trigonal VWCN (space group P3m1, No. 156) was studied in DFT (PBEsol), where its ρ × λ (directional average) equals 32.04 10⁻¹⁶ Ω m², its ρλ figure of merit for basal-plane transport equals 30.83 10⁻¹⁶ Ω m², its c-axis resistivity scaling figure of merit (ρ0λ) equals 34.77 10⁻¹⁶ Ω m², its Poisson's ratio from the Hill-averaged bulk and shear moduli equals 0.205, its aggregate compressional wave velocity VP equals 7.972 km/s and its polycrystalline transverse sound velocity equals 4.857 km/s. tetragonal TaNb₂ (space group I4/mmm, No. 139) was studied in r2SCAN meta-GGA, where its ρ × λ (directional average) equals 4.648 10⁻¹⁶ Ω m², its ρλ figure of merit for basal-plane transport equals 4.330 10⁻¹⁶ Ω m², its c-axis resistivity scaling figure of merit (ρ0λ) equals 5.446 10⁻¹⁶ Ω m², its Poisson's ratio from the Hill-averaged bulk and shear moduli equals 0.392, its aggregate compressional wave velocity VP equals 4.635 km/s and its polycrystalline transverse sound velocity equals 1.954 km/s. hexagonal LiAgGe (space group P6₃/mmc, No. 194) was studied in r2SCAN meta-GGA, where its ρ × λ (directional average) equals 11.51 10⁻¹⁶ Ω m², its ρλ figure of merit for basal-plane transport equals 13.41 10⁻¹⁶ Ω m², its c-axis resistivity scaling figure of merit (ρ0λ) equals 8.970 10⁻¹⁶ Ω m², its Poisson's ratio from the Hill-averaged bulk and shear moduli equals 0.353, its aggregate compressional wave velocity VP equals 3.872 km/s and its polycrystalline transverse sound velocity equals 1.843 km/s. Within DFT (PBEsol), AgCuGa (space group P3m1) is found to have a ρ × λ (directional average) of 7.985 10⁻¹⁶ Ω m², a ρλ figure of merit for basal-plane transport of 7.470 10⁻¹⁶ Ω m², a c-axis resistivity scaling figure of merit (ρ0λ) of 9.264 10⁻¹⁶ Ω m², a Poisson's ratio from the Hill-averaged bulk and shear moduli of 0.387, an aggregate compressional wave velocity VP of 4.077 km/s and a polycrystalline transverse sound velocity of 1.754 km/s. Within r2SCAN meta-GGA, trigonal WSiC₂ (space group P3m1, No. 156) is found to have a ρ × λ (directional average) of 17.46 10⁻¹⁶ Ω m², a ρλ figure of merit for basal-plane transport of 16.68 10⁻¹⁶ Ω m², a c-axis resistivity scaling figure of merit (ρ0λ) of 19.29 10⁻¹⁶ Ω m², a Poisson's ratio from the Hill-averaged bulk and shear moduli of 0.281, an aggregate compressional wave velocity VP of 6.855 km/s and a polycrystalline transverse sound velocity of 3.782 km/s. Within DFT (PBEsol), tetragonal TaSiC₂ (space group P4̄m2, No. 115) is found to have a ρ × λ (directional average) of 10.62 10⁻¹⁶ Ω m², a ρλ figure of merit for basal-plane transport of 9.339 10⁻¹⁶ Ω m², a c-axis resistivity scaling figure of merit (ρ0λ) of 14.66 10⁻¹⁶ Ω m², a Poisson's ratio from the Hill-averaged bulk and shear moduli of 0.371, an aggregate compressional wave velocity VP of 5.977 km/s and a polycrystalline transverse sound velocity of 2.709 km/s. hcp lithium (space group P6₃/mmc, No. 194) was studied in DFT (PBE), where its ρ × λ (directional average) equals 9.511 10⁻¹⁶ Ω m², its ρλ figure of merit for basal-plane transport equals 9.329 10⁻¹⁶ Ω m², its c-axis resistivity scaling figure of merit (ρ0λ) equals 9.899 10⁻¹⁶ Ω m², its Poisson's ratio from the Hill-averaged bulk and shear moduli equals 0.354, its aggregate compressional wave velocity VP equals 5.914 km/s and its polycrystalline transverse sound velocity equals 2.812 km/s. Experiment gives Li (bcc, Im-3m) a Poisson's ratio of 0.36 (298 K). Experiment gives Li (phase not stated) a longitudinal speed of sound of 6030 m/s (83 K). Experiment gives Li (β (bcc, A2), Im-3m) a transverse speed of sound of 2820 m/s. tetragonal NbRu₂Al (space group P4/mmm, No. 123) was studied in DFT (PBEsol), where its ρ × λ (directional average) equals 27.91 10⁻¹⁶ Ω m², its ρλ figure of merit for basal-plane transport equals 36.99 10⁻¹⁶ Ω m², its c-axis resistivity scaling figure of merit (ρ0λ) equals 18.72 10⁻¹⁶ Ω m², its Poisson's ratio from the Hill-averaged bulk and shear moduli equals 0.287, its aggregate compressional wave velocity VP equals 6.629 km/s and its polycrystalline transverse sound velocity equals 3.624 km/s. Within DFT (PBEsol), tetragonal Cu₂RhPt (space group I4/mmm, No. 139) is found to have a ρ × λ (directional average) of 5.777 10⁻¹⁶ Ω m², a ρλ figure of merit for basal-plane transport of 5.332 10⁻¹⁶ Ω m², a c-axis resistivity scaling figure of merit (ρ0λ) of 6.934 10⁻¹⁶ Ω m², a Poisson's ratio from the Hill-averaged bulk and shear moduli of 0.366, an aggregate compressional wave velocity VP of 4.773 km/s and a polycrystalline transverse sound velocity of 2.193 km/s. bcc rubidium was studied in DFT (PBEsol), where its ρ × λ (directional average) equals 24.71 10⁻¹⁶ Ω m². Within DFT (PBEsol), tetragonal HfVB₂ (space group P4/mmm, No. 123) is found to have a ρ × λ (directional average) of 9.245 10⁻¹⁶ Ω m², a ρλ figure of merit for basal-plane transport of 9.339 10⁻¹⁶ Ω m², a c-axis resistivity scaling figure of merit (ρ0λ) of 9.065 10⁻¹⁶ Ω m², a Poisson's ratio from the Hill-averaged bulk and shear moduli of 0.251, an aggregate compressional wave velocity VP of 6.311 km/s and a polycrystalline transverse sound velocity of 3.639 km/s. rhombohedral HfNbC (space group R3m, No. 160) was studied in DFT (PBEsol), where its ρ × λ (directional average) equals 10.71 10⁻¹⁶ Ω m², its ρλ figure of merit for basal-plane transport equals 12.25 10⁻¹⁶ Ω m², its c-axis resistivity scaling figure of merit (ρ0λ) equals 8.564 10⁻¹⁶ Ω m², its Poisson's ratio from the Hill-averaged bulk and shear moduli equals 0.373, its aggregate compressional wave velocity VP equals 4.870 km/s and its polycrystalline transverse sound velocity equals 2.192 km/s.